Simulation summary

Within DFT-HSE06, ordered La2TiN2Te0.5S1.5 in Amm2 is found to have an E_form of -1.94 eV per atom.

A neutral Hf-on-Pt antisite in HfSnPt2Se8 in C2/m (24-atom cell) was studied in DFT-HSE06, where its DOS within ~0.4 eV of EF equals 0.108 states/eV per atom.

a (100)-oriented Hf2WTiO8 surface in Imm2 (10.0 Å thick film) was studied in DFT-r2SCAN, where its work function φ equals 4.56 eV.

Mg2Y3In in P-3m1 was studied in SOGGA, where its DOS within ~0.4 eV of EF equals 0.873 states/eV per atom.

Ta3V2Pd in Cmmm was studied in DFT-HSE06, where its DOS within ~0.4 eV of EF equals 0.675 states/eV per atom.

Na2Te2AsPO10 in P1 was studied in MACE-MPA-0 (machine-learned potential), where its speed of sound (shear waves, polycrystal) equals 2.297 km s⁻¹ and its θD from the mean sound velocity equals 308.1 K.

Within r2SCAN+D3(BJ), Nb2Sn2S7Se in P3m1 is found to have a DOS within ~0.4 eV of EF of 0.326 states/eV per atom.

ZrTi2MoGe8 in C222 was studied in vdW-DF3-opt1, where its DOS within ~0.4 eV of EF equals 0.411 states/eV per atom and its E_mix (ref. ZrTiGe4 and TiMoGe4, both F222) equals -7.884 meV atom⁻¹.